{"formula": "the reaction Ru(CO)2* → Ru(CO)* + CO* on Al/Ru-terminated RuAl(110)", "xc": "harmonic transition-state theory on RPBE//rev-vdW-DF2", "log10 of the forward rate coefficient in s⁻¹ at 200 °C": 11.2, "log10 of the forward rate coefficient in s⁻¹ at 300 °C": 11.6, "log10 of the forward rate coefficient in s⁻¹ at 400 °C": 11.9, "base-10 logarithm of the per-site reverse rate constant in s⁻¹ at 300 °C and unit coverages": 11.5}
{"formula": "2H-WSe2", "case": "Cl incorporated on the Se sublattice complexed with O incorporated on the Se sublattice (Cl_Se–O_Se), 2H polytype, at the measured lattice, charge +1, C3v symmetry, local vibrational mode: the 2nd highest of 4, 2-fold degenerate", "xc": "r²SCAN", "harmonic ¹⁶O → ¹⁸O isotope shift for the defect O atom [cm⁻¹]": -27.6}
{"formula": "a single Cu adatom at a B step (with a triangular microfacet) of Zr(0001)", "xc": "transition-state theory on r2SCAN+rVV10 with PBEsol's prefactor", "remark": "this method missed its lab check on barriers; the slab's magnetism may be an artefact", "edge-diffusion jump rate per path along the base of the step at 25 °C [s⁻¹]": 1.5e+07, "edge-diffusion jump rate per path along the base of the step at 100 °C [s⁻¹]": 1.6e+08, "edge-diffusion jump rate per path along the base of the step at 250 °C [s⁻¹]": 2.2e+09, "edge-diffusion jump rate per path along the base of the step at 400 °C [s⁻¹]": 9.8e+09}
{"formula": "clean In0.5Ga0.5As(110) surface", "case": "surface As atom (bonded to 2 Ga and In, and to Ga of the adsorbate; 0.4 Å below the adsorbate-free surface's top heavy atom) beside reacted GaMe3 (split into C2H6Ga (on As) and CH3 (on Ga)), surface concentration Γ = 0.69 nm⁻²", "xc": "r2SCAN on r2SCAN+rVV10 geometries", "remark": "the alloy is an ordered stand-in; other products may be lower", "ground-state QTAIM charge of As [e]": -0.79, "atoms-in-molecules (AIM) charge on As with the core vacancy present and its charge counted [e]": -0.81}
{"formula": "gaseous CuC3F5O2 in the saturated vapor over solid Cu4(C3F5O2)4 (C3F5O2 has SMILES O=C([O-])C(F)(F)C(F)(F)F)", "case": "molecular solid, space group P-1, 2 f.u. per primitive cell, ordered approximation to the disordered crystal", "xc": "r2SCAN+rVV10//rev-vdW-DF2", "remark": "the same calculation in rev-vdW-DF2 missed its lab check on differences between like compounds; melting and decomposition are ignored; the crystal's bond lengths may be wrong, to judge by measurements; a very soft mode may overstate the entropy and pressure", "mole fraction at T(P_vap = 1 Torr)": 3.8e-11}
{"formula": "a-InZnO (In:Zn = 1:1)", "case": "O atom (bonded to 3 In and 1 Zn; 3.36 Å from the defect) at an O vacancy (charge 0; the missing O was bonded to 3 In; nearest metals In at 2.0 Å, In at 2.3 Å, In at 2.6 Å, Zn at 3.2 Å and Zn at 3.3 Å)", "xc": "r²SCAN", "remark": "such values missed their lab check; a learned potential made the glass; it may ionize in a larger cell", "C_Q (e²qQ/h) of ¹⁷O [MHz]": 1.63, "quadrupolar asymmetry": 0.18}
{"formula": "gaseous PtMe3(NH2)", "case": "name: amidotrimethylplatinum", "xc": "binary-encounter-Bethe (BEB) theory on G0W0 levels//ωB97X-D3(BJ)", "remark": "not checked against measurements", "total electron impact ionisation cross-section at 70 eV [Å²]": 20.8, "total electron impact ionisation cross-section at 100 eV [Å²]": 20.1, "total electron impact ionisation cross-section at 200 eV [Å²]": 15.9, "total electron impact ionisation cross-section at 500 eV [Å²]": 9.34, "total electron impact ionisation cross-section at 1000 eV [Å²]": 5.66}
{"formula": "Ru2Al3", "sg": "I4/mmm", "case": "interstitial P, under 1 bar of P2, if no compound forms", "xc": "PBEsol on rescaled r2SCAN geometries", "remark": "not checked against measurements", "log₁₀ solubility of P (P/host atomic ratio) at 100 °C": -21.5, "log₁₀ solubility of P (P/host atomic ratio) at 400 °C": -14.4, "log₁₀ solubility of P (P/host atomic ratio) at 800 °C": -11.0}
{"formula": "reaction Ni(Me-amd)2(g) + BH3(g) → Ni(s) + BH2N(C(CH3)(NCH3))(CH3)(g) + HMe-amd(g)", "case": "HMe-amd: N,N'-dimethylacetamidine, Me-amd: N,N'-dimethylacetamidinate", "xc": "ωB97M(2) with measured sublimation enthalpies", "remark": "the same calculation in ωB97M-V missed its lab check", "change in enthalpy on reaction, ΔH, at 298 K [eV]": -1.89}
{"formula": "beta-Ga2O3", "sg": "C2/m", "case": "Gd incorporated on the Ga sublattice (Gd_Ga), Ga_oct site, q = 0", "xc": "HSE06", "on-site spring constant k_min of gadolinium in the most compliant direction [eV/Å²]": 14.5, "on-site force constant of Gd along the intermediate principal axis [eV/Å²]": 19.9, "maximum principal value of the onsite force-constant tensor Φii of the gadolinium atom [eV/Å²]": 24.3}
{"formula": "amorphous SiO2 surface model (OH coverage = 4.1 nm⁻²)", "case": "band of the bend of OH bonded to Si (mixed with the motion of the slab's own bonds; Si-O stretch of OH bonded to Si; the 2nd highest in wavenumber of 3 such; one mode per cell) at the reacting site before the step O-H* + Hf(NEtMe)4 → O-Hf(NEtMe)3* + HNEtMe, 1.5 nm² per periodic cell", "xc": "PBEsol", "remark": "such values missed their lab check in r2SCAN+rVV10; one small patch, and a learned potential made the glass; less sure, as it couples to atoms that were held", "harmonic frequency [cm⁻¹]": 853}
{"formula": "clean Mo(110)", "case": "band of the symmetric Mo-C stretch of C bonded to three Mo, O and Ru (mixed with the skeletal bend at C bonded to three Mo, O and Ru; symmetric Ru-C stretch of C bonded to three Mo, O and Ru; the higher in wavenumber of 2 such; one mode per cell) at the reacting site after the step Ru(dmbd)(CO)3 → Ru(dmbd)(CO)2* + CO* (dmbd = 2,3-dimethylbutadiene), 1.1 nm² per periodic cell", "xc": "rev-vdW-DF2", "remark": "such values missed their lab check in r2SCAN+rVV10; the product may have lower forms", "harmonic frequency [cm⁻¹]": 601}
{"formula": "the reaction PF* → F* + P* on Rh(100)", "xc": "RPBE//rev-vdW-DF2", "remark": "not checked against measurements", "ΔE of reaction with adsorbates at infinite separation [eV]": 0.54}
{"formula": "indium gallium zinc oxide (InGaZnO4)", "case": "O PKA, layered, Ga/Zn-ordered structure, axes b < a < c, bonded to 2 Ga and 2 Zn, 182-atom cell at 0 K, kicked about 3° off [010], 33° from pointing at a bonded neighbour, on a line that passes 0.2 Å from the O atom 3.3 Å ahead", "xc": "r2SCAN molecular dynamics", "remark": "may be off, as a trajectory didn't conserve energy well", "peak displacement of the struck atom (17.2 eV recoil) [Å]": 3.85}
{"formula": "N_O with added F near the a-HfO2/a-In2O3 interface", "case": "at a depth of 0.6 Å in amorphous In2O3 from interface 1", "xc": "r²SCAN", "remark": "one site in one model; includes a wider rearrangement of the stack; not checked against measurements", "energy gain on capture of a free F atom (positive if bound) without change of the charge state +2 [eV]": 3.81}
{"formula": "adsorbate-free cubic-phase TaN(100) with structural distortion", "case": "surface Ta atom (bonded to 5 N, and to N of the adsorbate; 0.5 Å below the adsorbate-free surface's top heavy atom) beside intact adsorbed N2, surface concentration Γ = 0.65 nm⁻²", "xc": "RPBE ΔSCF on r2SCAN+rVV10 geometries", "remark": "its lab check passed, but had no case like this; the thin slab distorts; the surface is metastable, as it has a lower form; the slab is probably too thin, so it may be 0.4 eV off; its calibration, in a metal, may not carry over", "Ta 4f7/2 binding energy (referenced to the Fermi level, calibrated to one measured line) [eV]": 23.68}
{"formula": "wurtzite-structure ZnS with 25% of its cation sites occupied by Ca", "case": "unstressed, disorder represented by a single Zn36Ca12S48 quasirandom cell", "xc": "r2SCAN+rVV10", "remark": "not checked against measurements", "lattice constant a [Å]": 3.964, "lattice constant c [Å]": 6.275}
{"formula": "monolayer-H-terminated diamond(111) (one H per top C)", "case": "Mo atom (in ClMoO2; bonded to 2 O and Cl, and to C of the surface) of the adsorbed product of the step C-H* + MoO2Cl2 → C-MoO2Cl* + HCl, surface concentration Γ = 1.14 nm⁻²", "xc": "HSE06 ΔSCF on r2SCAN+rVV10 geometries", "remark": "not checked against measurements; the product may have lower forms; less sure, as electrons probably drifted into a level that the hole pulls down; less sure for a transition metal in a compound", "Mo 3d5/2 core-level shift relative to Mo bonded to 2 O and 2 Cl in gas-phase MoO2Cl2 [eV]": -4.10}
{"formula": "OH on Cl- and NH-terminated β-Si3N4(0001) (6.0 and 6.0 per nm², respectively)", "case": "coverage 0.67 per nm², reacted: its O on 1 Si, Cl came loose from the slab, and in the surface 1 Si-Cl bond opened", "xc": "RPBE-D3//r2SCAN+rVV10", "remark": "not checked against measurements; other products may be lower", "energy change on reactive adsorption of the gas-phase molecule (negative if exothermic) [eV]": -1.50}
{"formula": "reaction Co(CO)3(NO)(g) + 4 SiH3Cl(g) → CoSi2(s) + 2 SiCl2(g) + 3 CO(g) + 6 H2(g) + NO(g)", "xc": "ωB97M-V with measured sublimation enthalpies and rev-vdW-DF2's formation energy of the solid", "remark": "this method missed its lab check", "change in enthalpy on reaction, ΔH, at 298 K [eV]": 1.55}
{"formula": "single oxygen vacancy near the interface between (100)-oriented orthorhombic HfO2 and the amorphous Al2O3 beneath it", "case": "5.1 Å into the amorphous Al2O3 from interface 2, at a site bonded to 3 Al, Fermi level at the VBM of orthorhombic HfO2, against O2 molecules", "xc": "HISS", "remark": "one site in one model; a lower structure may be missing; not checked against measurements", "E_f (q = +2) [eV]": -1.20}
{"formula": "diamond cubic Si", "sg": "Fd-3m", "case": "substitutional Sb atom complexed with interstitial C (Sb_Si–C_i), minimum-energy configuration at every charge state", "xc": "DD-r2SCAN", "P_min (q = 0), lowest principal value of the elastic dipole tensor Pij (P > 0 for expansion) [eV]": 2.5, "P2 (q = 0), elastic dipole tensor eigenvalue with P1 ≤ P2 ≤ P3 (positive for expansion) [eV]": 9.8, "P1 in the 0 charge state (elastic dipole principal values ordered P1 ≥ P2 ≥ P3, positive for dilatation of the crystal) [eV]": 22.5}
{"formula": "pristine InAs(110)", "case": "etch step CHF3(g) → CHF2 (on 1 As) + F (on 1 In) (CHF3 breaking its C-F bond), A_cell = 1.57 nm²", "xc": "r2SCAN+rVV10", "remark": "not checked against measurements", "activation barrier relative to the adsorbed reactants [eV]": 1.26, "ΔETS vs. isolated reactants [eV]": 0.94, "reverse barrier height [eV]": 1.41, "effective barrier (largest energy rise from an earlier to a later state along the pathway) [eV]": 1.26}
{"formula": "ferroelectric orthorhombic HfO2", "case": "N incorporated on the O sublattice complexed with Zr incorporated on the Hf sublattice (N_O–Zr_Hf), charge 0, spin 1/2, on the O site with 3 Hf at a mean 2.10 Å, about C1 symmetry, nucleus: O with 4 Hf at 2.13 to 2.24 Å, 2.78 Å from the atom with the most spin", "xc": "r2SCAN on HSE06 geometries", "remark": "the electron may be partly the host's own", "¹⁷O quadrupole coupling constant [MHz]": -1.58, "Voronoi spin population of the atom [electrons]": 0.026}
{"formula": "wurtzite AlN", "sg": "P63mc", "case": "Ge on Al's site next to Zr on Al's site, charge +1, spin 1/2, about Cs symmetry, nucleus: Ge with 4 N at 1.85 to 1.89 Å, part of the defect, 3.35 Å from the atom with the most spin", "xc": "PBEsol on HSE06 geometries", "remark": "this charge is never the stable one", "⁷³Ge quadrupolar coupling constant [MHz]": 10.1, "Voronoi spin population of the atom [electrons]": 0.029}
{"formula": "monoclinic (P21/c) Hf0.5Zr0.5O2 with Y on 12.5% of the cation sites and compensating vacancies on 3.12% of the O sites", "case": "clamped to the polar phase's (001) plane at 0% biaxial strain, in its own lowest orientation, one quasi-random Hf14Zr14Y4O62 cell", "xc": "PBEsol", "remark": "not checked against measurements", "relative energy (polar Pca2_1 film = 0) [meV per formula unit]": -22.0}
{"formula": "TiN(111), with a full layer of O in the places of the next N, and H on one O in three", "case": "Cl atom (in Cl5Si2; bonded to Si; one of 5 alike) of the adsorbed product of the step O-H* + Si2Cl6 → O-Si(SiCl3)Cl2* + HCl (SiCl3 = trichlorosilyl), coverage 1.08 per nm²", "xc": "r2SCAN+rVV10", "remark": "an idealized termination; the product may have lower forms", "d(Cl–Si) [Å]": 2.05, "vertical distance above the highest heavy atom of the adsorbate-free surface [Å]": 4.9}
{"formula": "wurtzite ZnO", "sg": "P63mc", "case": "interstitial N, charge 0, spin 1/2, about Cs symmetry, nucleus: O with 4 Zn at 1.95 to 1.99 Å, 3.75 Å from the atom with the most spin, mean of 2 alike", "xc": "HSE06", "oxygen-17 hyperfine interaction tensor eigenvalue closest to zero [MHz]": -2.40, "intermediate-magnitude principal value of the ¹⁷O hyperfine tensor [MHz]": -2.46, "¹⁷O principal hyperfine coupling constant (largest in magnitude) [MHz]": -5.47, "A_iso^core(¹⁷O) [MHz]": 0.64}
{"formula": "the gas-phase oxidative addition CuCl + HBr → CuHBrCl", "xc": "CCSD(T)//ωB97X-D3(BJ)", "remark": "the same calculation in ωB97M-V missed its lab check on transition metals' reaction enthalpies; a large T1 diagnostic; a species has a lower, rearranged form; a species is a high-lying triplet, not what would really form", "ΔrH(298 K) [kJ/mol]": 172.2}
{"formula": "oxidation of Si(SiH3)(SnH3)(OH)-SiH3 (a cluster analogue of SiGeSn) at its Si-Si linkage by H2O2 in aqueous media", "case": "stepwise oxidation mechanism, 3 additional explicit waters, etchant concentration 1 mol/L", "xc": "ωB97M-V/SMD//B3LYP-D4", "remark": "this method missed its lab check", "reactant-complex free energy at 25 °C, referenced to the free reactants [kJ/mol]": 23.2, "free energy of TS1 (Si–O formation with H transfer) relative to the isolated reactants at 25 °C [kJ/mol]": 66.0, "free energy of the adduct intermediate relative to the isolated reactants at 25 °C [kJ/mol]": 65.2, "Gibbs free energy of TS2 (Si–O bond formation, Si–Si and O–O bond cleavage, 2 H transfers) relative to the separated reactants at 25 °C [kJ/mol]": 112.9, "Gibbs free energy change from the separated reactants to the product complex at 25 °C [kJ/mol]": -498.9}
{"formula": "reaction of Si(OH)F2-OH with the H2F3⁻ ion in water that breaks the Si-O bond", "case": "3 additional explicit H₂O, etchant at 1 mol L⁻¹, associative reaction path", "xc": "LC-ωPBE-D3(BJ)/SMD//B3LYP-D4", "remark": "this method missed its lab check", "Gibbs free energy barrier at 25 °C (largest rise from the reactants or any preceding minimum) [kJ/mol]": 33.1, "lg(k/s⁻¹) per bond from Eyring theory at 25 °C and c(etchant) = 1 mol/L": 7.0}
{"formula": "h-BN", "sg": "P6_3/mmc", "case": "Mg incorporated on the B sublattice complexed with a N-site vacancy (Mg_B–V_N), at the measured lattice, charge +1, spin 1/2, about Cs symmetry, nucleus: N with 3 B at 1.46 to 1.49 Å, 2.5 Å from the atom with the most spin, mean of 2 alike", "xc": "HSE06", "p-orbital spin population in the atom's PAW sphere [electrons]": 0.005}